r2SCAN+rVV10 predicts that indium(II) selenide (space group C2/m) (remark: doubtful: it relaxed to a cell whose proportions differ from the given one's by over 8%) has an average volume per atom of 26.6 Å3/atom.
PET-OMat-S (machine-learned potential) gives Ga2Al5As2Sb5 (space group R3m) (uniaxially strained by +1.2% along [0001]) an average volume per atom of 28.4 Å3/atom.
N12 predicts that NbNiPt2 (space group Pmmn) has an average volume per atom of 14.3 Å3/atom.
HISS predicts that CoNi8 (space group I4/mmm) has an average volume per atom of 11.5 Å3/atom.